Calculated properties

With HSE06 (relaxed in HSE06), we obtain for an O vacancy in amorphous In-Ga-Zn oxide (In:Ga:Zn = 4:1:1) (174-atom sample no. 6) (remark: a learned potential made the glass; not checked against measurements; the RPA puts such levels lower in energy) a (+2/0) charge transition level below the conduction band minimum, between the most stable site of each charge state of -0.28 eV. Calculations on a Fe_{Al} center in wurtzite AlN (P6₃mc) (defect density 1e20 cm-3, -1 charge state, 4 unpaired spins, electron-phonon scattering not included) with r2SCAN + T-matrix and Boltzmann transport (remark: this method missed its lab check on dopants that give free carriers; the defect's scattering is probably a little low; leaves out scattering by the defect's spin or reorientation) yield a lattice thermal conductivity perpendicular to the c axis at 300 K of 154 W/(m K) and a lattice thermal conductivity along the c axis at 300 K of 151 W/(m K). With PBEsol ΔSCF on r2SCAN+rVV10 geometries, we obtain for a Si atom (in C2H7O3Si; bonded to 3 O, and to O of the surface) of the adsorbed product of the step O-Si(nPr)(OMe)2* + H2O → O-Si(OH)(OMe)2* + C3H8 (earlier: Si(nPr)(OMe)3 binds at O-H and loses OMe as MeOH) on α-cristobalite SiO₂(101) slab with single (Q3) silanols at a coverage of 4.9 nm⁻² (areal coverage of 0.61 per square nanometer) (remark: not checked against measurements; the product may have lower forms) a core-level Si 2p3/2 binding-energy shift (relative to Si bonded to 3 O and C in gaseous Si(nPr)(OMe)3) of 1.12 eV. With RPBE, we obtain for MeOH adsorbed on W(110), with half a layer of O in threefold hollows (2×1) (molecular adsorbate, areal density 0.88 nm⁻²) (remark: not checked against measurements) an adsorption energy (negative if bound) of -0.18 eV. Calculations on interstitial B in a stack of amorphous Al2O3 between Mo(110) electrodes (1.6 Å from the electrode's outer plane at interface 1, 8.9×10¹³ per cm²) with DFT-HSE06 (remark: one site in one model; includes a wider rearrangement of the stack; not checked against measurements) yield a formation energy at the electrode's Fermi level (against α-rhombohedral B) of 0.07 eV. Calculations on a Sn_{Ca} center in fluorite CaF₂ with DD-RSH-CAM (remark: the host's gap may be too wide) yield an E(2+/0) - E_VBM of 7.45 eV, an E_CBM - E(2+/0) of 5.89 eV, an E(0/2-) - E_VBM of 11.03 eV, an E_CBM - E(0/2-) of 2.32 eV, an E(2-/3-) - E_VBM of 11.14 eV and an E_CBM - E(2-/3-) of 2.21 eV. With HSE06 on r2SCAN+rVV10 geometries, we obtain for tetragonal (P42/nmc) ZrO2 with Sr on 6.25% of the cation sites and compensating vacancies on 3.12% of the O sites (clamped to the polar phase's (111) plane at 0% biaxial strain, in its own lowest orientation, one quasi-random Zr30Sr2O62 cell) (remark: not checked against measurements) a calculated VBM–CBM gap (counting any defect levels) of 5.7 eV. Calculations on a W_{La} center in hexagonal La₂O₃ (P3̄m1) with r2SCAN with HSE06 band edges (remark: spin-orbit coupling matters here, and is left out; less sure for a partly filled d or f shell; r2SCAN misplaces the host's 4f levels; the host's gap may be too narrow) yield an E(3+/2+) - E_VBM of 3.26 eV, an E_CBM - E(3+/2+) of 2.03 eV, an E(2+/0) - E_VBM of 3.62 eV, an E_CBM - E(2+/0) of 1.67 eV, an E(0/-) - E_VBM of 4.19 eV and an E_CBM - E(0/-) of 1.09 eV. Calculations on an O atom (bonded to 3 In and 1 Ga; 3.85 Å from the defect) at interstitial H (charge +1; as a hydroxyl; nearest metals Ga at 2.3 Å, Ga at 2.4 Å, In at 2.6 Å, Ga at 3.0 Å and Ga at 3.0 Å) in amorphous InGaZnO₄ generated with a cooling rate of 3 K/ps with DFT-r2SCAN (remark: such values missed their lab check; a learned potential made the glass) yield an electric quadrupole coupling constant C_Q of the O-17 nucleus of 4.27 MHz and an EFG asymmetry parameter η of 0.43. With r2SCAN+rVV10//rev-vdW-DF2, we obtain for layer of O adatoms on the (0001) surface of Ru (surface cell area 1.02 nm²) an average formation energy per adsorbate at a coverage of 13.8 nm⁻², relative to gas-phase O₂ of -2.52 eV and an average formation energy per adsorbate at a coverage of 15.7 nm⁻², relative to gas-phase O₂ of -2.40 eV. With DFT-HSE06, we obtain for the Feᵢ-In_{Si} complex in diamond cubic Si (charge 0, spin 3/2, about C2v symmetry, nucleus: Fe with 9 Si at 2.42 to 2.81 Å and 1 In at 2.74 Å, part of the defect and with the most spin) a spin density integrated over the atom's Voronoi cell of 2.749 electrons, a Ns↑ − Ns↓ in the atom's PAW sphere of 0.017 electrons, a spin-up minus spin-down p occupation in the atom's PAW sphere of 0.015 electrons and an atomic d spin population ρd (PAW sphere) of 2.685 electrons. Calculations on an isolated pair of neutral Cr and Re atoms (lowest electronic state found, head-on collision, by centre-of-mass energy) with scalar-relativistic LDA (remark: not checked against measurements; lacks spin-orbit coupling, which matters here) yield a distance of closest approach r0 at E = 1 eV of 1.508 Å, a distance of closest approach r0 at E = 3 eV of 1.466 Å, a distance of closest approach r0 at E = 10 eV of 1.370 Å, a distance of closest approach r0 at E = 30 eV of 1.231 Å and a distance of closest approach r0 at E = 100 eV of 1.033 Å.